Calculated properties

tetragonal CuRh3Mg4(100) surface [I4/mmm] (d_slab = 10.9 Å) was studied in r2SCAN+rVV10, where its mean density of states in a window of roughly ±0.2 eV centred on EF equals 0.338 states/eV per atom.

Within HISS+SOC, cubic In2RhIr [Fm-3m] is found to have a mean density of states in a window of roughly ±0.2 eV centred on EF of 0.376 states/eV per atom and an average band velocity magnitude at EF of 4.862 10⁵ m/s.

Within HSE06, tetragonal MoZrN(101) surface [P4/nmm] (d_slab = 11.8 Å) is found to have a mean density of states in a window of roughly ±0.2 eV centred on EF of 0.434 states/eV per atom.

Within HSE06, triclinic InAu4Si(100) surface [P-1] (d_slab = 8.9 Å) (remark: doubtful: the cells may differ in a second way, such as a distortion that only some of them made, so their differences needn't come from the stated change) is found to have a mean density of states in a window of roughly ±0.2 eV centred on EF of 0.299 states/eV per atom.